Calculations on indium phosphide with G0W0@r2SCAN yield an excess of the least direct gap over the band gap by G0W0 from r2SCAN of 0.00 eV.